DFT results

AlN(10-10), with one F on each top Al and one H on each top N, etch step *Al + *NH + HCl(g) + H2O(g) → *Al-Cl + *NH-H + H2O(g) (HCl splitting its H-Cl bond over Al and NH, with H2O as the proton's relay), 0.93 nm² cell
functional: rev-vdW-DF2//r2SCAN+rVV10
remark: not checked against measurements
coadsorption energy E_coads of both reactant molecules (negative = bound): -0.98 eV
E_rxn (non-interacting products minus non-interacting reactants): 1.64 eV
ΔE_rxn from isolated reactants to adsorbed products (before desorption): 1.05 eV

the aqueous cleavage of the Ge-Ge bond of GeH2F-GeH3 (a cluster model of germanium) by HF2⁻, 3 further explicit waters, etchant at 1 mol/L, associative path
functional: r2SCAN-D4/SMD//B3LYP-D4
remark: this method missed its lab check; no saddle was found, so a constrained structure stands in for it
ΔG of TS1 for Ge-F bond formation at 25 °C with respect to the separate reactants: 33.3 kJ/mol